formula	case	theory	remark	minimum Cu-Cu interatomic distance in the cluster [angstrom]	shortest bond length to surface H [angstrom]	cluster charge by Bader (QTAIM) partitioning [e]	Hirshfeld net spin population N↑ − N↓ of the cluster [μ_B]	energy to detach the cluster from the support with its shape held frozen (positive if bound) [eV]
Cu cluster with 4 atoms on θ-TaN(0001), the next N sites being fully occupied by NH	energetically best arrangement flat on the substrate	GGA-PBEsol	the flat form may be barely stable, or a saddle; an idealized termination	2.45	1.80	1.04	0.0	2.09